Task: estimate the PBEsol ΔSCF on r²SCAN+rVV10 geometries result for a surface O atom (bonded to H and Al; accepting an H bond from O, donating an H bond to Cl; 0.1 Å below the adsorbate-free surface's top heavy atom) beside reacted SiH2Cl2 (split into ClH2Si (on O) and Cl (with no bond to the surface)) on AlN(0001) slab with a mixed top termination of 75% Al–OH and 25% Al–H2O (coverage 1.00 per nm²) (remark: its lab check passed, but had no case like this; the slab has an unscreened polarization field; the surface is metastable, as it has a lower form; the slab's own field lowers the top's lines by roughly 0.55 eV against the substrate's; other products may be lower).
Answer: core-level O 1s binding energy (from the vacuum level of the adsorbate-free surface, calibrated to one measured line) 535.95 eV

Task: estimate the LAK with a full core hole on r²SCAN geometries result for an O atom (neighbours Zn at 1.92 Å (which has 4 O), Zn at 1.97 Å (4 O), Zn at 1.98 Å (5 O), Zn at 2.25 Å (5 O)) in amorphous GaZnO_x (Ga/Zn = 1/5) (defect-free, quenched sample 7, rearranged to a lower form, 1 eV broadening, energy scale calibrated to ZnO's measured peak) (remark: not checked against measurements; a learned potential made the glass).
Answer: peak cross-section of the O K-edge absorption (1st of 2 peaks) 1.19 Mb and peak cross-section of the O K-edge absorption (2nd of 2 peaks) 0.60 Mb

Q: What does B3LYP-D4/C-PCM give for the intermediate of Si-Si bond oxidation by HO2⁻ in water, computed on the Si(OH)3-SiH(SiH3)2 cluster model of silicon (3 further explicit waters, etchant at 1 mol/L, multistep oxidation; at this point: adduct)?
A: The Si-Si distance (bond to the leaving group) is 2.381 Å.

Task: estimate the r²SCAN on HSE06 geometries result for S on Ge's site next to interstitial O in diamond-cubic Ge (space group Fd-3m) (at the measured lattice, charge +1, spin 1/2, about C1 symmetry, nucleus: S with 3 Ge at 2.34 to 2.47 Å, part of the defect, 2.88 Å from the atom with the most spin) (remark: the isotropic part lacks core polarization).
Answer: isotropic ³³S hyperfine coupling a 169 MHz and axial ³³S hyperfine coupling b (A∥ = a + 2b) 4.19 MHz

Task: estimate the DFT-r2SCAN result for F-43m InSb containing 4.5×10²⁰ cm⁻³ of S_Sb defects (3.12% of Sb sites) (periodic array of neutral dopants, at the undoped r2SCAN+rVV10 lattice, no spin-orbit coupling) (remark: not checked against measurements).
Answer: number of free electrons per dopant 1

Task: estimate the LAK on r²SCAN geometries result for a Ga atom (bonded to 4 O at 1.84 to 1.88 Å) (the lower in coupling of 2 such) in In-Ga-Zn oxide (amorphous, 1:1:4 metal atomic ratio) (defect-free, quenched sample 6) (remark: such values missed their lab check; a learned potential made the glass).
Answer: quadrupole coupling C_Q of ⁷¹Ga 9.9 MHz

Task: estimate the optB86b-vdW on r²SCAN geometries result for interstitial sodium in zirconium boride (space group P6/mmm) (remark: not checked against measurements; may not be converged with the cell's size).
Answer: solution energy (against bulk Na) 11.39 eV

Task: estimate the HSE06 on r²SCAN geometries result for an O atom (bonded to 2 Ga and 1 Zn; 2.92 Å from the defect) at an O vacancy holding one H (charge -1; as H on metal; the missing O was bonded to 3 Ga; nearest metals Ga at 1.5 Å, Ga at 1.7 Å, Ga at 2.1 Å, Zn at 3.6 Å and Ga at 3.6 Å) in amorphous GaZnO_x (Ga/Zn = 2/1) (remark: such values missed their lab check; a learned potential made the glass; metals trap two of the electrons; the sign means little, as η is near 1).
Answer: quadrupole coupling C_Q of ¹⁷O -5.00 MHz

Q: What does RPBE on r²SCAN geometries give for gallium replacing zirconium in zirconium disilicide (space group Cmcm) (rich limits set by the pure elements or spontaneous vacancies, ignoring other compounds) (remark: not checked against measurements)?
A: The solution energy (Zr-rich, Ga from bulk Ga) is 3.89 eV and the solution energy (Si-rich, Ga from bulk Ga) is 2.23 eV.

Q: What does binary-encounter-Bethe (BEB) theory on G0W0 levels//ωB97X-D3(BJ) give for gaseous SiHCl2 (name: dichlorosilyl radical) (remark: not checked against measurements)?
A: The total electron-impact ionization cross section at 10 eV is 0.0860 Å², the total electron-impact ionization cross section at 12 eV is 0.308 Å², the total electron-impact ionization cross section at 15 eV is 1.55 Å², the total electron-impact ionization cross section at 20 eV is 4.20 Å², the total electron-impact ionization cross section at 30 eV is 7.65 Å² and the total electron-impact ionization cross section at 50 eV is 10.1 Å².

Task: estimate the DFT-HSE06 result for oxygen replacing fluorine complexed with oxygen replacing fluorine in α-calcium difluoride (in its lowest form at each charge) (remark: the supercell may bias an open shell's anisotropy; not checked against measurements).
Answer: transition level above the valence band top at a hydrostatic volume change of -1.5% (+1/0) 4.316 eV, transition level above the valence band top at a hydrostatic volume change of +1.5% (+1/0) 4.381 eV, transition level above the valence band top at -2% biaxial strain in the (001) plane in the most favourable orientation (+1/0) 4.165 eV, transition level above the valence band top at +2% biaxial strain in the (001) plane in the most favourable orientation (+1/0) 4.209 eV, transition level above the valence band top at -1% strain under uniaxial stress along [110] in the most favourable orientation (+1/0) 4.333 eV and transition level above the valence band top at +1% strain under uniaxial stress along [110] in the most favourable orientation (+1/0) 4.322 eV

Task: estimate the DFT-r2SCAN result for Pt on W's site in WN (space group Pm-3m).
Answer: Bader charge of Pt 0.42 e, magnetic moment of Pt 0 μB, relaxation volume -0.2 Å³ and shortest Pt-N distance 2.07 Å